Computed values

At the DFT (r2SCAN) level, a disordered solid solution of Sr₀.₅Ca₀.₅MoO₄ in I4₁/a, #88 shows an E_f of -2.76 eV per atom.
At the r2SCAN+rVV10 level, a random alloy of W0.949Hf0.051S2 in R3m (remark: The semilocal gap was 0.12 eV narrower at other k-points than at the end members' valleys, so the gap is too wide by about that) shows an E_f of -0.93 eV per atom.